Computed values

compound & symmetry & functional & orbital-resolved DOS at E$_F$ for Ru 4d (eV⁻¹ per Ru atom) & orbital-resolved DOS at E$_F$ for Zn 3d (eV⁻¹ per Zn atom) \\
\hline
RuZn$_3$ & #221 & r2SCAN meta-GGA & 0.79 & 0.008 \\